When a nearest-neighbor Nᵢ–Mn_Ga pair in hexagonal GaN (charge -1, spin 2, about Cs symmetry, nucleus: Ga with 5 N at 1.93 to 2.03 Å, 3.16 Å from the atom with the most spin) is calculated with PBEsol on HSE06 geometries, the ⁶⁹Ga quadrupole coupling constant is 27.0 MHz and the N↑ − N↓ in the atom's Voronoi cell is 0.012 electrons.
We ran DD-PBE0 on HSE06 geometries on C on O's site next to Fe on Ga's site in β-Ga2O3 (C2/m) (charge +1, spin 2, on the Ga site with 6 O at a mean 2.00 Å and the O site with 3 Ga at a mean 1.87 Å, about Cs symmetry, nucleus: Ga with 6 O at 1.93 to 2.08 Å, 3.08 Å from the atom with the most spin, mean of 2 alike) (remark: may be spin-contaminated) and found that its ⁶⁹Ga quadrupole coupling constant is 12.1 MHz and its N↑ − N↓ in the atom's Voronoi cell is 0.003 electrons.